Within r2SCAN+rVV10, Hf2Bi in I4/mmm is found to have a formation enthalpy of -0.16 eV atom⁻¹.

Be₁₆Zn₁₅CdTe₃₂ in I-4m2, no. 119 was studied in HSEsol, where its formation enthalpy equals -0.52 eV atom⁻¹.

LaGdO2 in R-3m was studied in DFT-r2SCAN, where its formation enthalpy equals -3.07 eV atom⁻¹.

Within DFT-PBEsol, In₂CuCa in Cmcm, no. 63 is found to have a formation enthalpy of -0.36 eV atom⁻¹.